Computed values

- GdMoO₅ (space group P2₁/c, No. 14): hybrid DFT (HSE06) calculated band gap 3.76 eV
- Sr₂Zn₂As₃ (space group C2/m, No. 12): an optimally tuned hybrid with spin-orbit coupling calculated band gap 0.66 eV
- Sc₅AsS₅ (space group C2/m, No. 12): DFT (r2SCAN) calculated band gap 0.00 eV
- Ca₃PbS₄ (space group Pmmm, No. 47): hybrid DFT (HSE06) calculated band gap 2.59 eV
- Ta3Se2 (space group I4/mmm): optB86b-vdW calculated band gap 0.00 eV
- Mn₃Pd₇ (space group Cmmm, No. 65): r²SCAN+rVV10 calculated band gap 0.00 eV
- Na₃BeAlSi₂O₈ (space group P2₁2₁2, No. 18): DD-r²SCANH calculated band gap 8.80 eV
- AgZnGaSe₃ (space group Cm, No. 8): an optimally tuned hybrid with spin-orbit coupling calculated band gap 1.49 eV
- AgCdAlTe₃ (space group Cm, No. 8): hybrid DFT (HSE06) calculated band gap 1.28 eV
- Ba₂O(SeO₄) (space group C2/m, No. 12): r²SCAN0 calculated band gap 5.00 eV
- LuGeO3Cl (space group C2/m): hybrid DFT (HSE06) calculated band gap 5.86 eV
- Ba(BrO₃)₂ (space group Fdd2, No. 43): r²SCANh calculated band gap 6.00 eV
- Y2O2(O2) (space group C2/m): hybrid DFT (HSE06) calculated band gap 5.74 eV
- Ca₂Au₁₀Bi₃ (space group R3m, No. 160): r²SCAN+rVV10 calculated band gap 0.00 eV
- Pr4CoNi (space group Pmc21): DFT (r2SCAN) (remark: 4f levels left out) calculated band gap 0.00 eV
- MnSbO₄ (space group P2₁/c, No. 14): hybrid DFT (HSE06) calculated band gap 1.83 eV
- Mg₂GaAsN₄ (space group Pmn2₁, No. 31): hybrid DFT (HSE06) calculated band gap 3.59 eV
- LiLa₂NbO₆ (space group P2₁/c, No. 14): DFT (r2SCAN) calculated band gap 3.95 eV
- corundum-type Mg₄Nb₂O₉: hybrid DFT (HSE06) calculated band gap 5.38 eV
- NaZn(OH)₃ (space group P4₂bc, No. 106), start: r²SCAN: GW (G0W0@r²SCAN) calculated band gap 6.72 eV
- AgCuSnTe₃ (space group P2₁/m, No. 11): hybrid DFT (HSE06) calculated band gap 0.00 eV
- Mg₂CdTe₃ (space group Cc, No. 9): DD-RSH-CAM with spin-orbit coupling calculated band gap 3.00 eV
- GaSb3Te6 (space group R3m): HSE06+D3 calculated band gap 0.00 eV
- 3R-ZrCl₂ (space group R3m, No. 160): HSE06+D3 calculated band gap 1.38 eV